Calculated properties

According to r2SCAN, O12 Sc4 Ti3 in No. 2 has a high-frequency dielectric constant of 5.32, a vibrational part of the static dielectric constant of 25.2, a RI of 2.31, a Δn of 0.077, a reflectance in the transparent region below the gap of 0.156 and an electronic polarizability of 28.7 Å³ per formula unit.
According to r²SCAN+U and HSE06, Sr2MnNbO6 in C2/m (remark: has imaginary modes) has a high-frequency dielectric constant of 4.70, a RI of 2.17, a Δn of 0.136, a reflectance in the transparent region below the gap of 0.136, an electronic polarizability of 16.5 Å³ per formula unit and an ω_LO,max of 802 cm-1.
At the r2SCAN level, Zn₂SiO₄ phase II shows a high-frequency dielectric constant of 3.22, a vibrational part of the static dielectric constant of 5.71, a RI of 1.79, a Δn of 0.020, a reflectance in the transparent region below the gap of 0.081 and an electronic polarizability of 8.04 Å³ per formula unit. As measured, Zn2SiO4 (phase not stated) has a size of the birefringence of 0.009 (at 589 nm, biaxial form). As measured, Zn2SiO4 (willemite, R-3) has a refractive index of 1.691 (at 589 nm).
At the HSE06 level, WOCl4 in I4 shows a high-frequency dielectric constant of 3.87, a RI of 1.97, a Δn of 0.104, a reflectance in the transparent region below the gap of 0.106 and an electronic polarizability of 16.2 Å³ per formula unit.
At the HSE06 level, Cu2 Hg1 S2 Se2 Si1 in No. 5 shows a high-frequency dielectric constant of 7.62, a RI of 2.76, a Δn of 0.113, a reflectance in the transparent region below the gap of 0.219 and an electronic polarizability of 27.3 Å³ per formula unit.
At the HSE06 level, LaAg(CO3)2 in C2/c shows a high-frequency dielectric constant of 2.93, a RI of 1.71, a Δn of 0.144, a reflectance in the transparent region below the gap of 0.069 and an electronic polarizability of 12.8 Å³ per formula unit.
According to HSE06, Hg2 Mg1 S1 Se2 in No. 36 has a high-frequency dielectric constant of 6.59, a RI of 2.57, a Δn of 0.015, a reflectance in the transparent region below the gap of 0.193 and an electronic polarizability of 24.9 Å³ per formula unit.
According to r²SCAN and r²SCAN+rVV10, Ge4 Se1 Te3 in No. 13 (remark: has imaginary modes) has a high-frequency dielectric constant of 50.7, a RI of 7.12, a Δn of 2.254, a reflectance in the transparent region below the gap of 0.568, an electronic polarizability of 46.6 Å³ per formula unit and an ω_LO,max of 187 cm-1.